a rutile titanium(IV) oxide(1 0 0) slab (P4_2/mnm) was studied in the study of adsorption in HSE06+D4 (starting from r2SCAN's structures), where its E_ads of NH3 (HSE06+D4) equals -1.28 eV.